DFT results

full matrix elements in PBEsol, on HSE06's bands predicts that holmium aluminate (HoAlO$_{3}$) [Pnma] has a μ$_{e}$ from full e–ph matrix elements of 8 cm²/Vs.
full matrix elements in PBEsol, on HSE06's bands gives Li2WS4 [I-42m] a μ$_{e}$ from full e–ph matrix elements of 58 cm²/Vs.
full matrix elements in PBEsol, on HSE06's bands gives Ag2GaAlTe4 [I-4] a μ$_{e}$ from full e–ph matrix elements of 1700 cm²/Vs.
full matrix elements in PBEsol, on HSE06's bands gives rhombohedral indium oxide a μ$_{e}$ from full e–ph matrix elements of 490 cm²/Vs and a μ$_{h}$ from full matrix elements of 4 cm²/Vs.
full matrix elements in PBEsol, on HSE06's bands predicts that LuBiO3 [R3c] (remark: not converged) has a μ$_{e}$ from full e–ph matrix elements of 21 cm²/Vs.
full matrix elements in PBEsol, on HSE06's bands predicts that MoSe2 [R3m] (remark: not converged) has a μ$_{e}$ from full e–ph matrix elements of 450 cm²/Vs.
full matrix elements in PBEsol, on HSE06's bands predicts that cubic zinc sulfide has a μ$_{e}$ from full e–ph matrix elements of 440 cm²/Vs and a μ$_{h}$ from full matrix elements of 47 cm²/Vs.
full matrix elements in PBEsol, on HSE06's bands gives spinel Lu$_{2}$CdS$_{4}$ a μ$_{e}$ from full e–ph matrix elements of 160 cm²/Vs.
full matrix elements in PBEsol, on HSE06's bands gives ordered Sr$_{0.25}$Ca$_{0.75}$O [Pm$\bar{3}$m] a μ$_{e}$ from full e–ph matrix elements of 51 cm²/Vs.
full matrix elements in PBEsol, on HSE06's bands predicts that copper cadmium aluminum sulfide (CuCdAlS$_{3}$) [C222$_{1}$] (carriers: electrons) has a μ$_{e}$ from full e–ph matrix elements of 390 cm²/Vs.
full matrix elements in PBEsol, on HSE06's bands gives Cu2GaAlO4 [P-3m1] a μ$_{e}$ from full e–ph matrix elements of 210 cm²/Vs.
full matrix elements in PBEsol, on HSE06's bands predicts that defect chalcopyrite mercury thiogallate [I$\bar{4}$] has a μ$_{e}$ from full e–ph matrix elements of 250 cm²/Vs.